Computed values

compound	case	theory	remark	result
adsorbate-free Ge(001)-(2×1) strained biaxially by −3.0% in the surface plane	neutral Pb atom on Ge's site, A = 1.20 nm² per surface cell	rev-vdW-DF2//r²SCAN+rVV10	r2SCAN+rVV10 missed its lab check; includes a rearrangement of the surface	segregation energy to the 2nd atomic layer from the 9th (negative = energetically favored) -0.68 eV; E(layer 3, under a dimer row) − E(layer 9) -0.40 eV; fourth-layer segregation energy under a dimer row, referenced to the ninth layer, negative if favourable -0.14 eV
clean Si(001)-2×1, strained by +1.5% in its plane	neutral C atom on Si's site, 2.44 nm² cell	rev-vdW-DF2//r²SCAN+rVV10	r2SCAN+rVV10 missed its lab check	surface segregation energy from the 9th to the 2nd atomic layer, negative if favored -0.37 eV
clean Si(001)-2×1, strained by +3.0% in its plane	neutral Ge atom on Si's site, 2.51 nm² cell	r²SCAN+rVV10	this method missed its lab check	segregation energy to the 2nd atomic layer from the 9th (negative = energetically favored) -0.04 eV
clean Si(001)-(2×1) with its surface layer replaced by As	neutral Sb atom on Si's site, A = 2.36 nm² per surface cell	r²SCAN+rVV10	this method missed its lab check	segregation energy to the 2nd atomic layer from the 9th (negative = energetically favored) -0.30 eV; ΔE(9→3) between dimer rows, negative when favorable -0.11 eV; energy of the atom in the fourth layer between the dimer rows relative to the ninth layer -0.10 eV; fourth-layer segregation energy under a dimer row, referenced to the ninth layer, negative if favourable 0.16 eV; E(layer 6) − E(layer 9) 0.01 eV